Simulation summary

## CdPb₂S₃ (P3̄m1, trigonal)
PBEsol results
remark: doubtful
static dielectric constant: 78

## Al₂GaBN₄ (I4̄2m, tetragonal)
PBEsol results
static dielectric constant: 10

## Zn₂MgSSe₂ (I4̄m2, tetragonal)
PBEsol results
static dielectric constant: 9

## LuRbTe₂ (R3̄m, rhombohedral)
PBEsol results
static dielectric constant: 13

## Al₂ScN₃ (I4̄m2, tetragonal)
PBEsol results
static dielectric constant: 10

## B3 BeTe, at 4 GPa
PBEsol results
static dielectric constant: 9

## AlGa₂ScN₄ (P4̄2m, tetragonal)
PBEsol results
static dielectric constant: 11

## ScIn₂N₃ (P3̄m1, trigonal)
PBEsol results
remark: doubtful
static dielectric constant: 40

## RbCl (Pm-3m), on the lattice of CsCl
PBEsol results
static dielectric constant: 17
experiment: unstrained RbCl (Fm-3m): static permittivity 5 (at 2 MHz)

## YGaN2 (I-42d)
PBEsol results
static dielectric constant: 21

## B4PAsSb2 (I-42m)
PBEsol results
remark: doubtful
static dielectric constant: 11

## Mg₃P₂ (P3̄m1, trigonal)
PBEsol results
static dielectric constant: 21

## AlInScN₃ (P3m1, trigonal)
PBEsol results
static dielectric constant: 34

## Zn₂Li₂AsP (P4̄m2, tetragonal), 1 + 1 superlattice
PBEsol results
remark: doubtful
static dielectric constant: 16

## Cu₂SiO₃ (Cmc2₁, orthorhombic)
PBEsol results
static dielectric constant: 8

## Cs₄I₃Br (Im3̄m, cubic)
PBEsol results
static dielectric constant: 10